Simulation summary

Calculations on subsurface interstitial F under the Si/Ti-terminated Ti5Si3(0001) surface (the most weakly bound atom of an adsorbed layer of 4.2 F atoms/nm² (2 per cell), with the others left on the surface, most stable site 2.15 to 4.3 Å deep) with r²SCAN+rVV10 on rescaled rev-vdW-DF2 geometries (remark: the same calculation in rev-vdW-DF2 missed its lab check on pure metals; the slab may have a lower magnetic state) yield an energy relative to the adsorbed state F* of -0.02 eV.

Calculations on interstitial fluorine just below the silicon-terminated (021) surface of ZrSi2 (axes c < a < b, the most weakly bound atom of an adsorbed layer of 9.8 F atoms/nm² (6 per cell), with the others left on the surface, most stable site 2.58 to 5.16 Å deep) with BEEF-vdW on rescaled rev-vdW-DF2 geometries (remark: the same calculation in rev-vdW-DF2 missed its lab check on pure metals) yield an energy relative to the adsorbed state F* of 2.95 eV.

Calculations on interstitial fluorine just below the aluminum-terminated (100) surface of NiAl (the most weakly bound atom of an adsorbed layer of 10.6 F atoms/nm² (7 per cell), with the others left on the surface, most stable site up to 2.15 Å deep) with r²SCAN+rVV10 on rescaled rev-vdW-DF2 geometries (remark: the same calculation in rev-vdW-DF2 missed its lab check on pure metals; reference state: metastable, as a structure with a displaced host atom lies lower) yield an energy relative to the adsorbed state F* of 2.07 eV.

Calculations on interstitial fluorine just below the silicon-terminated (110) surface of Mo3Si (the most weakly bound atom of an adsorbed layer of 10.3 F atoms/nm² (7 per cell), with the others left on the surface, most stable site up to 2.15 Å deep) with r²SCAN+rVV10 on rescaled rev-vdW-DF2 geometries (remark: the same calculation in rev-vdW-DF2 missed its lab check on pure metals; reference state: metastable, as a structure with another adatom moved lies lower) yield an energy relative to the adsorbed state F* of 4.99 eV.

Calculations on interstitially dissolved F in the subsurface region of RuAl(110) terminated by Al and Ru (the most weakly bound atom of an adsorbed layer of 10.5 F atoms/nm² (8 per cell), with the others left on the surface, most stable site 2.15 to 4.3 Å deep) with BEEF-vdW on rescaled rev-vdW-DF2 geometries (remark: the same calculation in rev-vdW-DF2 missed its lab check on pure metals; metastable, as a structure with a displaced host atom lies over 1 eV lower; reference state: metastable, as a structure with a displaced host atom lies over 1 eV lower) yield an energy relative to the adsorbed state F* of 3.37 eV.

Calculations on interstitially dissolved F in the subsurface region of IrAl(110) terminated by Al and Ir (the most weakly bound atom of an adsorbed layer of 5.9 F atoms/nm² (3 per cell), with the others left on the surface, most stable site up to 2.15 Å deep) with BEEF-vdW on rescaled rev-vdW-DF2 geometries (remark: the same calculation in rev-vdW-DF2 missed its lab check on pure metals; a whole plane shifted sideways, so it may depend on the slab's size) yield an energy relative to the adsorbed state F* of 5.09 eV.

Calculations on interstitial fluorine just below the silicon-terminated (111) surface of NiSi2 (the most weakly bound atom of an adsorbed layer of 5.9 F atoms/nm² (3 per cell), with the others left on the surface, most stable site 2.58 to 5.16 Å deep) with RPBE on rescaled rev-vdW-DF2 geometries (remark: the same calculation in rev-vdW-DF2 missed its lab check on pure metals) yield an energy relative to the adsorbed state F* of 3.65 eV.